DFT results

Compound; Space group; Case; Functional; Result
BaCu2Sb4; Fddd, orthorhombic; -; r2SCAN+rVV10; magnetic moment per atom 0.00 Bohr magnetons per atom
RbFeF6; R-3; (11-20) surface; r2SCAN+U; surface formation energy 0.12 J/m²
ordered Sn0.875Ge0.125O2; Immm, orthorhombic; -; r2SCAN; heat of formation -1.84 eV per atom
ZnBe2Te3; Cmc21, orthorhombic; temperature: 300; Boltzmann equation in r2SCAN+rVV10; "average κ_lat (r2SCAN+vdW, 300 K) 18.6 W m-1 K-1; lattice thermal conductivity along the least conductive direction at 300 K (BTE, r2SCAN) 17.57 W m-1 K-1; ratio of largest to smallest principal lattice thermal conductivity at 300 K from the phonon Boltzmann equation at the r²SCAN level 1.12; average phonon linewidth-to-frequency ratio at 300 K from the Boltzmann transport equation with r2SCAN 0.59 %; fraction of the phonon thermal conductivity carried by interband tunneling at 300 K (r2SCAN BTE) 0.64 %"
ordered Ga1.25Al1.75O4; R3m, rhombohedral; -; HSE06; computed minimum vertical gap between the valence and conduction bands 3.54 eV
NaSb3Te2; P-3m1, trigonal; -; r2SCAN; "shear modulus G 24 GPa; Young's modulus E 59 GPa"
BAsO3; Cc, monoclinic; -; r2SCAN, of the electrons alone, at long wavelengths; "linear birefringence 0.172; n 1.695"
MgNi4H4; I4/m, tetragonal; spin-orbit: if heavy; r2SCAN with the coupling to phonons; electronic heat capacity coefficient calculated with r2SCAN, after any correction for spin-orbit interaction 9.49 mJ/(mol K²)
Lu2TiO5; Cmcm, orthorhombic; -; r2SCAN; magnetic moment per atom 0.00 Bohr magnetons per atom
CaLaC4; P4/mmm, tetragonal; -; r2SCAN; atomic volume 16.6 Å3/atom
Sb2Te3; Pnma, orthorhombic; temperature: 600, bands: hse06, doping: 19; Boltzmann transport with scattering in proportion to the density of states (r2SCAN's bands fitted to HSE06's, with spin-orbit coupling); "S (ne = 10¹⁹ cm⁻³, T = 600 K, τ⁻¹ ∝ DOS) -256 uV/K; S (p = 10¹⁹ cm⁻³, T = 600 K, 1/τ ∝ DOS) 179 uV/K"
ZnGeAs2; P-4m2, tetragonal; (210) surface plane; r2SCAN+rVV10; surface formation energy 0.84 J/m²